Calculated properties

## the transition state of the gas-phase ligand exchange RhCl3 + GeH4 → RhHCl2 + GeH3Cl, singlet path, step 1 of 2
ωB97X-D3(BJ) results
Ge-Cl distance (bond that the reaction forms): 2.95 Å
Ge-Cl Mayer bond order (bond that the reaction forms): 0.09

## Cu + GeH3Cl product channel of the gas-phase CuCl + GeH3 reaction
ωB97X-D3(BJ) results
Ge-Cl distance (new bond in the second product): 2.15 Å
Ge-Cl Mayer bond order (new bond in the second product): 1.01
Hirshfeld charge on the Ge in the second product: 0.33 e